Simulation summary

DFT-r2SCAN run on BaRhO3 (Pnma) (remark: the magnetic order is undecided) finished: net spin moment = 0.00 Bohr magnetons per atom
r²SCAN+U+rVV10 run on CoSnF4 (Pna21) finished: net spin moment = 0.00 Bohr magnetons per atom
r²SCANh run on Na2ZrS3 (C2/m) finished: net spin moment = 0.00 Bohr magnetons per atom
DFT-r2SCAN run on TiVN2 (P63/mmc) finished: net spin moment = 0.00 Bohr magnetons per atom